r²SCAN predicts that Pd5CuIn4 (P4/mmm) has a heat of formation of -0.50 eV/atom.
r²SCAN predicts that the hexagonal Sc3PdAl3Si2 (10-10) surface (P-62m) (11.4 Å film) has a work function φ of 3.31 eV.
r2SCAN+SOC predicts that Pd substituting for Cu in ScAuCuGa (F-43m) (1 in 8) has a ΔE_sub of -0.88 eV.
AM05 predicts that a neutral Cu vacancy (V_Cu) (site 4 of 5) in monoclinic AuCu7Sn8 (P2/m) (32-atom cell) has a N(E) within ~0.4 eV of EF of 0.349 states/eV per atom.
r²SCAN predicts that the tetragonal Sc3RhNi2 (110) surface (P4/mmm) (8.9 Å film) has a work function φ of 3.76 eV.
HSE06 predicts that stannite Zn2CuGaSe4 has a volume per atom of 22.7 Å3/atom.
GGA-PBEsol gives tetragonal Sr2PtCd3Ga4 (P-4m2) a volume per atom of 22.2 Å3/atom.
BLYP predicts that the orthorhombic LaNiAu2 (001) surface (Cmcm) (15.0 Å film) has a work function φ of 4.10 eV.
SevenNet-0 (machine-learned potential) gives orthorhombic Sr3LaRuZnO8 (Amm2) a heat of formation of -2.33 eV/atom.
r²SCAN predicts that the orthorhombic Na3BrI2 (010) surface (Immm) (9.4 Å film) has a calculated min. direct gap of 4.342 eV.
r2SCAN-L gives a neutral Nb vacancy (site 2 of 3) in Ta5Nb3C2N2 (P3m1) (48-atom cell, from the pure elements) (remark: doubtful: it includes the strain energy of another functional's geometry) a formation enthalpy of 2.91 eV.
r2SCAN+rVV10 predicts that the orthorhombic OsSi2 (110) surface (Cmce) (9.5 Å film) has a surface energy per unit area of 1.94 J/m2.
rVV10 predicts that rhombohedral InAlTe3 (R3m) has a N(E) within ~0.2 eV of EF of 0.286 states/eV per atom.
TM gives Ba substituting for Zr in 1T-ZrTe2 (P-3m1) (1 in 9) a N(E) within ~0.4 eV of EF of 0.337 states/eV per atom.
HSE06 predicts that orthorhombic Cs2AuP (Cmcm) has a heat of formation of -0.48 eV/atom.
SOGGA predicts that the rhombohedral Hf2AlN (11-20) surface (R-3m) (6.3 Å film) has a work function φ of 3.26 eV.
BEEF-vdW predicts that the tetragonal HfPtPd2 (100) surface (I4/mmm) (9.9 Å film) (remark: doubtful: it includes the strain energy of another functional's geometry) has a surface energy per unit area of 1.90 J/m2.
r²SCAN gives the monoclinic Ba8Au2P (100) surface (C2/m) (19.9 Å film) (remark: doubtful: it includes the strain energy of another functional's geometry) a surface energy per unit area of 0.22 J/m2.
GGA-PBEsol predicts that a Pd atom occupying a Ni lattice site (Pd_Ni) (site 1 of 4) in tetragonal Fe4CoNi11 (P4/mmm) (4.55% Pd) has a N(E) within ~0.4 eV of EF of 0.835 states/eV per atom, a spin polarization near the Fermi level of -56.43 %, a net μ_spin per cell of 39.98 μB and a maximum atom-resolved spin moment of 2.912 μB.
PBEsol+DMFT gives a neutral Te vacancy (next to 2 Mo and 1 W) in WMo3S4Te4 (Pmm2) (24-atom cell) a largest persistent d-electron local moment in the paramagnet of 0.120 μB and a maximum instantaneous local moment of a d shell of 1.794 μB.
HSE06@PBE predicts that a sheet of monoclinic SnGeSSe (P21/m) (1 layer) has a valence band maximum below the vacuum level of 5.00 eV.
GGA-PBEsol predicts that a (110) film of TiRu2Ge (about 8 Å thick, with Sn for the outermost Ge) has a calculated band gap Eg of 0.00 eV.
HLE17 predicts that tetragonal Zr2AuAg (I4/mmm) has a N(E) within ~0.4 eV of EF of 1.031 states/eV per atom.
HSE06 gives a (010) film of Sr4RhAg (about 14 Å thick (on the ordered crystal's own axes)) a calculated band gap Eg of 0.00 eV.